First-principles data

Compound & Space group & Case & Functional & Remark & Result \\
\hline
a-In-Sn-Zn-O (In:Sn:Zn = 3:1:2) containing an H_i defect & - & 145-atom sample no. 3 & r²SCAN + transition-state theory & a learned potential made the glass; the activation energy is too high, to judge by measurements on In-Ga-Zn oxides & Arrhenius activation energy of the defect diffusivity (q = +1, 100–400 °C) 1.09 eV; lg(D$_{0}$ / cm² s⁻¹), charge state +1, Arrhenius fit over 100–400 °C -1.5 \\
amorphous indium gallium zinc oxide with an atomic ratio of In:Ga:Zn = 5:1:3 & - & Zn atom (neighbours O at 1.91, 1.98, 1.99 and 2.32 Å; nearest metal Ga at 2.91 Å; 4.74 Å from the defect) at an O vacancy with one H 2.4 Å away (charge 0; as H on metal; the missing O was bonded to 2 In, 1 Ga and 1 Zn; the metals nearest to the vacant site are In at 2.0 Å, In at 2.0 Å, In at 2.6 Å, In at 3.3 Å and Ga at 3.5 Å) & LAK on r²SCAN geometries & a learned potential made the glass; the structure isn't a minimum in HSE06; it may ionize in a larger cell; this form is never the stable one in HSE06 & s-like net spin within the atom's PAW radius 0.009 electrons; p spin population ρ$_{p}$ inside the atom's PAW sphere 0.004 electrons; d contribution to the atomic spin moment inside the PAW sphere -0.001 electrons \\
O interstitial near the SiO$_{2}$/4H-SiC(1$\bar{1}$00) interface & - & 4.7 Å into the amorphous SiO2 from interface 2, bonded to 1 O + 1 Si at charge 0, bonded to 2 Si at charge -2 & HSE06 & one site in one model & net magnetic moment (spin only) in charge state 0 0.00 Bohr magnetons; closest-neighbor bond length of the O atom, to another O, charge state 0 1.435 Å; intrinsic atomic orbital charge, O atom, q = 0 -0.49 e \\
α-quartz GeO2 & P3121 & Y on Ge's site next to a vacancy of O, charge 0, spin 1/2, about C1 symmetry, nucleus: Y with 6 O at 2.07 to 3.01 Å, part of the defect, 3.47 Å from the atom with the most spin & r²SCAN on HSE06 geometries & this charge is never the stable one; the isotropic part lacks core polarization & isotropic part of the ⁸⁹Y hyperfine tensor -5.01 MHz; axial component b of the ⁸⁹Y hyperfine tensor (where A∥ = a + 2b) -0.43 MHz \\
amorphous SiO$_{2}$ sandwiched between W(110) electrodes with 1.8 additional O atoms/nm² & - & W atom (bonded to 2 O at 2.10 to 2.18 Å and 8 W at 2.66 to 3.21 Å; bonded to the added O; in the electrode's outer plane) at interstitial O (1.2 Å outside the electrode's outer plane) in a stack & LAK ΔSCF on r²SCAN geometries & atoms' shifts narrowly missed their lab check; one small model of the interface; the stack has a lower, rebuilt form & W 4f BE shift vs. the same atom without the defect 0.40 eV \\
dissociation of adsorbed Mo(CO)6 into adsorbed Mo(CO)5 and CO on the Si-terminated Mo5Si3(110) surface & - & - & RPBE//rev-vdW-DF2 & this method puts whole depositions too far uphill; a ligand is bound by another atom than usual & Δ$_{r}$E for separately adsorbed species -1.25 eV \\
product complex of Sn(N(CH$_{3}$)$_{2}$)4 + HCl → Sn(N(CH$_{3}$)$_{2}$)3Cl + HN(CH$_{3}$)$_{2}$ (gas-phase protolysis) & - & singlet & PBE0-D3(BJ)//ωB97X-D3(BJ) & not checked against measurements & enthalpy at 298 K with respect to the infinitely separated reactants -131.0 kJ/mol \\
gaseous IrH(hfac)(CH3)(CO)2 & - & hfac: hexafluoroacetylacetonate & ωB97X-D3(BJ) & - & μ 1.59 D \\
(001)-oriented polar orthorhombic Hf$_{0.5}$Zr$_{0.5}$O$_{2}$ film (space group Pca2_1) between two short-circuited RuAl(110) electrodes & - & 8 cation planes thick, ordered alloy, CsCl-type RuAl strained to fit the film, abrupt single-domain model, polarization counted from cubic fluorite, with 1 O removed for each outermost cation at its top interface, polarized toward the top interface, at the interface that the polarization points toward & r²SCAN+rVV10 & not checked against measurements; the film reconstructed here & number of contacts per unit area between film Zr and electrode Al atoms 7.6 per nm²; shortest Zr(film)–Al(electrode) distance 2.82 Å; mean contact distance d(Zr_film–Al_electrode) 3.10 Å; number of contacts per unit area between film Hf and electrode Al atoms 6.3 per nm²; shortest Hf(film)–Al(electrode) distance 2.87 Å; mean contact distance d(Hf_film–Al_electrode) 3.04 Å \\
ZrO$_{2}$ (polar orthorhombic, No. 29) doped with Ga and V on 3.12% and 3.12% of the cation sites respectively & - & stress-free, one quasi-random Zr30GaVO64 cell, uniform polarization reversal through the tetragonal structure & HSE06 on r²SCAN+rVV10 geometries & - & calculated bandgap energy (at the transition state) 3.7 eV \\
HfO$_{2}$($\bar{1}$11) (monoclinic, clean surface) & - & C atom (in C5H7O2; bonded to O and 2 C; one of 2 alike) of reacted acetylacetone (enol) (split into C5H7O2 (on Hf) and H (on O)), coverage 0.76 per nm² & PBEsol ΔSCF on r²SCAN+rVV10 geometries & not checked against measurements; other products may be lower; less sure, as electrons probably drifted into a level that the hole pulls down & C 1s BE shift vs. C bound to O and 2 C in Hacac vapor, r(C–O) 1.25 Å, r(C–C) 1.43–1.50 Å -0.58 eV \\
bare α-Al2O3(0001) & - & surface O atom (bonded to 3 Al, and to Ti of the adsorbate; 0.1 Å below the adsorbate-free surface's top heavy atom; O-Al 1.79 to 1.99 Å, O-adsorbate Ti 2.19 Å) beside intact adsorbed TiBr4, coverage 0.73 per nm² & r²SCAN ΔSCF on r²SCAN+rVV10 geometries & its lab check passed, but had no case like this; partly dissociated, with a bond stretched by over 18% & O 1s core ionization energy (relative to the vacuum level of the surface with no adsorbate, calibrated using one experimental peak) 536.02 eV; O 1s BE shift from the substrate signal 0.68 eV; initial-state part of BE(O 1s) − BE(substrate O 1s) 0.98 eV; screening component of the substrate-referenced oxygen 1s binding-energy shift -0.30 eV \\